DFT results

crystal, symmetry, system, method, remark, principal ⁷⁷Se hyperfine value (smallest in size) [MHz], principal ⁷⁷Se hyperfine value (middle in size) [MHz], principal ⁷⁷Se hyperfine value (largest in size) [MHz]
diamond cubic silicon, "Fd-3m, cubic", "gold substitutional next to a selenium substitutional, charge +1, spin 1, about C3v symmetry, nucleus: Se with 3 Si at 2.42 to 2.43 Å and 1 Au at 2.74 Å, part of the defect, 2.74 Å from the atom with the most spin", HSE, the ground state is unsure; the isotropic part lacks core polarization; in a test radical the isotropic part was over 25% off the all-electron value, -14.7, -14.7, -21.2